We ran r2SCAN+rVV10 on a free-standing (10-10) film of hexagonal La2O3, space group P-3m1, 4 cation layers thick (indexed on a 3.9 × 3.9 × 6.1 Å cell, 2×1 cell, with 5 H2O taken up on each face per 48 Å² cell) (remark: not checked against measurements) and found that its surface excess stress parallel to the cell edge of length 7.86 Å (positive values indicate tension) is 2.19 N/m, its tension-positive surface stress at right angles to the cell's 7.86 Å side is -1.05 N/m and its shear surface stress along the 7.86 Å cell edge (absolute value) is 0.18 N/m.